DFT results

formula & space group & system & theory & remark & result \\
\hline
oxygen-deficient ferroelectric o-phase Hf0.75Zr0.25O2 (Pca2_1), uncompensated, O-site vacancy fraction 1.56% & - & mechanically free, single Hf24Zr8O63 SQS, monodomain, long axis as 1, polarization as 3, sign of P taken from the fluorite reference & HSE & not checked against measurements & piezoelectric stress coefficient e33 -1.45 C/m2; piezoelectric stress coefficient e31 -1.79 C/m2; piezoelectric stress coefficient e32 -1.47 C/m2; piezoelectric stress coefficient e15 -0.29 C/m2; piezoelectric stress coefficient e24 0.56 C/m2 \\
the 180° domain wall on (010) in polar orthorhombic (Pca21) Hf0.5Zr0.5O2 & - & with the tetragonal pattern reversed and the polar layers shifted by half a cell, cations ordered in planes that alternate along c & HSE06 on r²SCAN+rVV10 geometries & not checked against measurements & domain wall energy density 362.3 mJ/m²; barrier to translate the whole wall by one step with each O remaining in its original cation tetrahedron 292.1 mJ/m² \\
monoclinic (P21/c) ZrO2 with Sc on 9.38% of the cation sites and V on 9.38% of the cation sites & - & stress-free, one quasi-random Zr26Sc3V3O64 cell & LDA & - & ⟨ε^S⟩, static relative permittivity 23.5; lowest principal static κ at fixed strain 18.3; intermediate principal low-frequency dielectric constant at constant strain, ionic plus electronic 25.3; largest principal static ε_r at constant strain 26.8 \\
SiH3I* → SiH3* + I* on Cu(111) & - & - & rev-vdW-DF2 & - & Si-I bond length in the transition state (breaking bond) 2.89 Å; ν_imag of the transition state (magnitude, slab frozen) 137 cm-1; net atomic Bader charges summed over the adsorbate in the transition state -0.18 e; change in forward activation energy on including zero-point energy 0.00 eV \\
amorphous InGaZnO4 generated with a cooling rate of 270 K/ps & - & In atom (neighbours O at 2.10, 2.13, 2.19, 2.26 and 2.55 Å; H at 1.78 Å; nearest metal Ga at 3.01 Å; 1.78 Å from the defect) at an O vacancy holding two H (charge 0; as two H on metals; the missing O was bonded to 2 In and 1 Ga; nearest metals Ga at 1.8 Å, In at 2.3 Å, Zn at 2.8 Å, In at 2.9 Å and Zn at 3.5 Å) & HSE06 ΔSCF on r²SCAN geometries & not checked against measurements; a learned potential made the glass; includes a lasting rearrangement of the glass & In 3d core-level shift (CLS) from the mean In binding energy in the pristine film 0.03 eV \\
α-cristobalite SiO2(101) with 4.9 single silanols per nm² & - & surface O atom (bonded to Si, and to La of the adsorbate; level with the adsorbate-free surface's top heavy atom) beside the adsorbed product of the step La-O-H* + HfCl4 → La-O-HfCl3* + HCl (earlier: LaCp3 binds at O-H and loses Cp as CpH, then H2O replaces the grafted group's Cp with OH, releasing CpH (twice)), coverage 0.61 per nm² & r²SCAN ΔSCF on r²SCAN+rVV10 geometries & its lab check passed, but had no case like this; the product may have lower forms & O 1s core-level binding energy (CLBE, from the surface's pre-adsorption vacuum level, aligned to one measured peak) 535.90 eV; O 1s binding energy shift relative to the substrate peak -2.08 eV; ΔBE_initial(O 1s) vs. substrate peak -1.46 eV; final-state (screening) contribution to the O 1s binding energy shift from the substrate line -0.62 eV \\
amorphous Ga-Zn oxide (Ga:Zn = 5:1) & - & nearest metal to an H on metal at an O vacancy holding two H (charge 0) & HSE06 ΔSCF on r²SCAN geometries & not checked against measurements; a learned potential made the glass & Ga 2p ⟨ΔE_b⟩ over 4 Ga sites (zero at the mean Ga binding energy of the film without defects) -0.04 eV; minimum Ga 2p core-level shift (CLS) across 4 Ga sites, referenced to the mean Ga binding energy in the defect-free film -0.27 eV; maximum ΔE_B(Ga 2p) over 4 Ga-occupied sites, referenced to the mean for Ga in the defect-free film 0.20 eV; 1-sigma scatter of the Ga 2p core-electron binding energy shift (ΔCEBE) across 4 sites where the atom concerned is gallium 0.24 eV \\
wurtzite GaN & P63mc & Ce on Ga's site & r²SCAN & - & nearest-neighbor Ce-N distance (charge state +1) 2.17 Å; displacement of Ce from the lattice site in charge state +1 0.05 Å; nearest-neighbor Ce-N distance (charge state 0) 2.22 Å; displacement of Ce from the lattice site in charge state 0 0.02 Å \\